Calculated properties

compound  space group  functional  remark  VZn3Ga3–VCd3Ga3 mixing energy (R-3m endmembers as reference) [meV per atom]
monoclinic CdGa3VZn2  No. 12  r2SCAN  doubtful: the cell and its end members may not have kept one structure  16.55